DFT results

DFT-HSE06 run on hexagonal InCu5 (space group P-62m, no. 189) finished: calculated bandgap = 0.00 eV
DFT-r2SCAN run on (001) cubic GaYF6 surface (space group Fm-3m, no. 225), 8.1 Å thick film finished: calculated bandgap = 6.22 eV
DFT-HSE06 run on monoclinic ZnMg2BeS4 (space group C2, no. 5) finished: calculated bandgap = 4.42 eV
BLYP run on (111) vacancy-ordered double perovskite PdRb2I6 surface, 19.1 Å thick film finished: calculated bandgap = 0.24 eV